Simulation summary

crystal	functional	remark	energy of a form that breaks surface bonds, relative to the lowest intact form [eV]
a 3-atom Co cluster on TiN(111), with a full layer of NH in the places of the next N	r2SCAN+rVV10	an idealized termination; this method missed its lab check; reactions weren't searched for, so a lower one may exist	-0.30
3-atom Nb cluster on a free-standing MoS$_{2}$ monolayer with 1/16 of the top-layer S atoms removed	r2SCAN+rVV10	this method missed its lab check; reactions weren't searched for, so a lower one may exist	-2.62
cluster of 2 Mn atoms on Ru(0001) precovered with 0.25 ML of O at hcp sites in a (2×2) pattern	r2SCAN+rVV10	the slab's magnetism may be an artefact; this method missed its lab check; reactions weren't searched for, so a lower one may exist	-0.65
Nb_6 on a bare (110)-oriented rutile TiO$_{2}$ substrate	r2SCAN+rVV10	depends on the slab's thickness; this method missed its lab check; reactions weren't searched for, so a lower one may exist	-0.77
Ti 5-mer on Si(111) with a complete CH$_{3}$ termination of one CH$_{3}$ on every top Si atom	r2SCAN+rVV10	this method missed its lab check; reactions weren't searched for, so a lower one may exist	-7.18
a 2-atom Al cluster on hydroxylated monoclinic HfO2(-111), with 2.3 terminal OH and 2.3 bridging OH per nm²	r2SCAN+rVV10	this method missed its lab check; reactions weren't searched for, so a lower one may exist	-0.08